{"formula": "Sc6Ga2O", "sg": "No. 225", "xc": "r2SCAN meta-GGA", "largest atomic moment [μB]": 0.28, "magnetisation [T]": 0.26, "size of the spin polarisation at Fermi level [%]": 71, "lead of parallel spins over the best other order [meV per magnetic atom]": 5}